Computed values

compound & system & functional & remark & electron barrier (interface that the polarization points away from) [eV] & electron barrier (interface that the polarization points toward) [eV] & hole barrier (interface that the polarization points away from) [eV] & hole barrier (interface that the polarization points toward) [eV] \\
\hline
a shorted capacitor of polar (Pca21) Hf0.5Zr0.5O2 (111) between V(111) electrodes & 6 cation planes thick, ordered alloy, bcc V strained to fit the film, abrupt single-domain model, polarization counted from cubic fluorite & HSE06 band edges on the r²SCAN+rVV10 line-up & this method missed its lab check; an electrode reconstructed & 1.39 & 1.59 & 4.34 & 4.15 \\
hexagonal wurtzite ZnO(0001) slab between the Si-terminated (111) surfaces of two CoSi$_{2}$ electrodes shorted together & 8-cation-layer film, CaF2-type CoSi$_{2}$ strained to the film lattice, abrupt monodomain model & LDA on r²SCAN+rVV10 geometries & the same calculation in HSE06 missed its lab check; an electrode reconstructed; carriers spilled into the film in r2SCAN+rVV10, so barriers and fields reflect a pinned band edge, not the interface & -1.17 & -0.35 & 1.92 & 1.10 \\
shorted BaTiO$_{3}$-based FeCAP (P4mm phase, (001) orientation) with Rh(001) electrodes & 17 cation planes thick, ending in TiO2, fcc Rh strained to fit the film, abrupt single-domain model & HSE06 band edges on the r²SCAN+rVV10 line-up & this method missed its lab check; carriers spilled into the film in r2SCAN+rVV10, so barriers and fields reflect a pinned band edge, not the interface & 0.74 & 0.09 & 2.58 & 3.23 \\
Ta(110)/w-GaN(0001)/Ta(110) capacitor in short circuit & 8 cation planes thick, bcc Ta strained to fit the film, single domain & PBEsol on r²SCAN+rVV10 geometries & the same calculation in HSE06 missed its lab check; an interface reacted; carriers spilled into the film in r2SCAN+rVV10, so barriers and fields reflect a pinned band edge, not the interface; in GaN, electron barriers came out too high and hole barriers too low & -0.55 & 0.75 & 2.43 & 1.13 \\
a shorted capacitor of tetragonal (P4mm) BaTiO3 (001) between Co-ended CoAl(001) electrodes & 17 cation planes thick, ending in BaO, CsCl-type CoAl strained to fit the film, abrupt single-domain model & PBEsol with a finer k-mesh on r²SCAN+rVV10 geometries & the same calculation in HSE06 missed its lab check; sensitive to spin; carriers spilled into the film in r2SCAN+rVV10, so barriers and fields reflect a pinned band edge, not the interface & 0.43 & -0.14 & 1.38 & 1.95 \\
short-circuited TiN(111)/ZrO$_{2}$(001)/TiN(111) capacitor with a polar Pca2_1 film and Ti-terminated electrodes & 8-cation-layer film, NaCl-type TiN coherently strained to it, single domain, atomically abrupt interfaces, cubic fluorite as the polarization reference & PBEsol on r²SCAN+rVV10 geometries & the same calculation in HSE06 missed its lab check; a band edge is near the Fermi level in r2SCAN+rVV10, so carriers may spill into the film & 0.72 & 0.24 & 3.15 & 3.64 \\
hexagonal wurtzite Ga$_{0.67}$Sc$_{0.33}$N(0001) slab between the N-terminated (111) surfaces of two TiN electrodes shorted together & idealized single-domain stack with sharp interfaces, film of 8 cation planes with minority cations ordered in zigzag chains, its in-plane lattice imposed on TiN (NaCl prototype) & LDA on r²SCAN+rVV10 geometries & the same calculation in HSE06 missed its lab check & 2.53 & 1.99 & 0.52 & 1.07 \\
short-circuited WN(0001)/ZrO$_{2}$(111)/WN(0001) capacitor with a polar Pca2_1 film and N-terminated electrodes & 6 cation layers, mismatch taken up by straining the NiAs-type WN, abrupt interfaces, no domain walls, P = 0 taken at cubic fluorite & PBEsol with a finer k-mesh on r²SCAN+rVV10 geometries & the same calculation in HSE06 missed its lab check; an electrode reconstructed & 3.15 & 2.32 & 0.58 & 1.41 \\
a shorted capacitor of tetragonal (P4mm) KNbO3 (001) between Pd(001) electrodes & 17 cation planes thick, ending in NbO2, fcc Pd strained to fit the film, abrupt single-domain model & PBEsol with a finer k-mesh on r²SCAN+rVV10 geometries & the same calculation in HSE06 missed its lab check; sensitive to the k-mesh; carriers spilled into the film in r2SCAN+rVV10, so barriers and fields reflect a pinned band edge, not the interface & -0.01 & -0.34 & 1.56 & 1.89 \\
shorted BaTiO$_{3}$-based FeCAP (P4mm phase, (001) orientation) with Cr(001) electrodes & 17 cation planes thick, ending in BaO, bcc Cr strained to fit the film, abrupt single-domain model, polarity named as it started & RPBE on r²SCAN+rVV10 geometries & the same calculation in HSE06 missed its lab check; the film lost most of its polarization as it relaxed; carriers spilled into the film in r2SCAN+rVV10, so barriers and fields reflect a pinned band edge, not the interface; rough, as the potential in the film isn't linear & -0.47 & -0.48 & 2.30 & 2.31 \\
Au(111)/w-Al$_{0.67}$Sc$_{0.33}$N(0001)/Au(111) capacitor in short circuit & thickness 8 cation planes, cation-ordered alloy (zigzag chains of the less abundant cation), fcc-Au strained in plane to the ferroelectric, atomically sharp interfaces, monodomain & self-consistent HSE06 on r²SCAN+rVV10 geometries & the same calculation in HSE06 missed its lab check; an electrode reconstructed; a hybrid is unreliable in the metal & 2.74 & 1.94 & 1.24 & 2.04 \\
Mo(111)/w-Al$_{0.86}$Sc$_{0.14}$N(0001)/Mo(111) capacitor in short circuit & thickness 8 cation layers, zigzag-chain ordering of the minority cation, bcc-Mo strained to the film's in-plane lattice, single domain, abrupt interfaces & TASK on r²SCAN+rVV10 geometries & the same calculation in HSE06 missed its lab check; the electrode is strained by up to 5.8% & 2.06 & 1.78 & 2.47 & 2.75 \\